First-principles data

Crystal; Symmetry; Theory; Result; measured
cubic ordered AgI0.75Br0.25; Pm-3m; GFN1-xTB (tight binding); "Hill shear modulus 15.12 GPa; VRH-averaged elastic modulus E 41.77 GPa; frequency of the highest optical mode at Γ in the computed cell 122.2 1/cm; alloy formation enthalpy from the Fm-3m parent compounds AgBr and AgI -4.957 meV per atom; νH 0.382; longitudinal wave velocity of the polycrystalline aggregate 3.454 km s⁻¹"; -
orthorhombic ZnCuNiPt; Pmm2; PET-OMat-S (machine-learned potential); "Hill shear modulus 52.79 GPa; VRH-averaged elastic modulus E 143.0 GPa; νH 0.355; longitudinal wave velocity of the polycrystalline aggregate 4.383 km s⁻¹; isotropic aggregate VS 2.080 km s⁻¹; ΘD (elastic) 296.1 K"; -
orthorhombic Ni2RbK3O4; Amm2; SevenNet-0+D3(BJ) (machine-learned potential); "Hill shear modulus 13.78 GPa; VRH-averaged elastic modulus E 35.78 GPa; frequency of the highest optical mode at Γ in the computed cell 835.5 1/cm; alloy formation enthalpy from the I4/mmm parent compounds Rb2NiO2 and K2NiO2 5.146 meV per atom; νH 0.298; longitudinal wave velocity of the polycrystalline aggregate 3.920 km s⁻¹"; -
CdSiNSb; P3m1; SevenNet-0 (machine-learned potential); "Hill shear modulus 11.63 GPa; VRH-averaged elastic modulus E 32.68 GPa; C11 74.45 GPa; C12 43.37 GPa; C13 42.58 GPa; C33 118.4 GPa"; -
Ta3As2P; Cmcm; PET-OMAD-S (machine-learned potential); "Hill shear modulus 104.0 GPa; VRH-averaged elastic modulus E 261.2 GPa; frequency of the highest optical mode at Γ in the computed cell 362.5 1/cm; alloy formation enthalpy from the P63/mmc parent compounds TaAs and TaP 1.194 meV per atom"; -
trigonal Zn2MgCd3Te6; P31m; SevenNet-l3i5 (machine-learned potential); "Hill shear modulus 13.29 GPa; VRH-averaged elastic modulus E 35.63 GPa; frequency of the highest optical mode at Γ in the computed cell 218.5 1/cm; alloy formation enthalpy from the P3m1 parent compounds CdZnTe2 and CdMgTe2 -0.529 meV per atom; νH 0.340; longitudinal wave velocity of the polycrystalline aggregate 3.268 km s⁻¹"; -
rhombohedral Ta2Si3C5; R3m; PET-OMAD-S (machine-learned potential); "Hill shear modulus 94.61 GPa; VRH-averaged elastic modulus E 246.0 GPa; C11 372.6 GPa; C12 101.5 GPa; C13 123.5 GPa; C33 407.9 GPa"; -
cubic NaI; F-43m; PET-OMat-S (machine-learned potential); "Hill shear modulus 1.80 GPa; VRH-averaged elastic modulus E 5.10 GPa; C11 11.98 GPa; C12 10.22 GPa; C44 2.88 GPa"; "NaI (Fm-3m): Young's modulus 22 GPa; NaI (NaCl structure, Fm-3m): shear modulus 8.59 GPa (polycrystal, 298 K, Voigt-Reuss-Hill average of single-crystal constants, from single-crystal elastic constants)"